{"compound": "Sr2GaAl2Ge", "space_group": "Pmm2", "system": "+0.75% biaxial strain in the (100) plane", "method": "DFT (PBE)", "density of states within about 0.2 eV of the Fermi level [states/eV per atom]": 0.350}
{"compound": "HgGa", "space_group": "P2_13, No. 198", "method": "DFT (PBE)", "density of states within about 0.2 eV of the Fermi level [states/eV per atom]": 0.448}
{"compound": "titanium monofluoride (TiF)", "space_group": "P4_2/mmc, No. 131", "system": "at 10 GPa", "method": "DFT (LDA)", "density of states within about 0.2 eV of the Fermi level [states/eV per atom]": 0.984, "mean Fermi velocity [10⁵ m/s]": 2.773}
{"compound": "A15 V3Au", "space_group": "Pm-3n", "method": "DFT (PBEsol)", "density of states within about 0.2 eV of the Fermi level [states/eV per atom]": 1.792}